Compound, Symmetry, Theory, Formation energy [eV per atom]
orthorhombic MgSiP2 (magnesium silicon phosphide), "Pna21, no. 33", r2SCAN, -0.52
orthorhombic La3SiN4F, "Pnma, no. 62", r2SCAN, -2.05
rhombohedral barium calcium cobalt oxide (Ba2CaCo2O6), "R-3m, no. 166", r2SCAN+U, -2.20
tetragonal Ba3In2O5Te, "P4/mmm, no. 123", r2SCAN, -2.29
LiInRh4O8, F-43m, r2SCAN, -1.21
triclinic BaAg2SiSe3S, "P1, no. 1", r2SCAN+rVV10, -0.95
tetragonal Nd2O2Te (neodymium oxytelluride), "I4/mmm, no. 139", r2SCAN, -3.17
trigonal Lu2O2S (lutetium oxysulfide), "P-3m1, no. 164", r2SCAN, -3.46
orthorhombic Ca2PO3N, "Pnma, no. 62", r2SCAN, -2.65
hematophanite-type Pb4Fe3O8Br, -, r2SCAN+U, -1.47
MgWF6, R-3, r2SCAN+U, -3.14
diamond-cubic germanium, -, r2SCAN, 0.00
Li2SrTa2O7, I4/mmm, r2SCAN, -3.05
tetragonal ZnBeSi2N4, "I-4, no. 82", r2SCAN, -1.13
monoclinic Y2Cl3 (yttrium sesquichloride), "C2/m, no. 12", r2SCAN+rVV10, -2.24
monoclinic barium iridium oxide (Ba2Ir3O8), "C2/m, no. 12", r2SCAN, -1.58